* AlB₅P₆ (P6̄2m, No. 189): PBE+D3 formation energy from the elements 0.06 eV atom⁻¹
* ZnMnTe₂ (P4̄m2, No. 115), +1.5% biaxial strain in (001), no Poisson relaxation: MACE-MPA-0 (machine-learned potential) strain energy E_s 3.747 meV/atom, average in-plane stress (tensile positive) 1.243 GPa
* hexagonal Y₂O₃ (P3̄m1, No. 164), +1% biaxial strain in (0001), no Poisson relaxation: GGA-PBEsol reciprocal of the direction-averaged inverse hole effective mass 0.881 m_e
* Ca₂Li₂SbAs (Pmm2, No. 25): GGA-PBE lattice parameter along the a axis 4.194 angstrom, b lattice parameter 4.448 angstrom, lattice parameter c 7.702 angstrom, crystal density 3.360 g/cm³, average nearest-neighbor distance 2.754 angstrom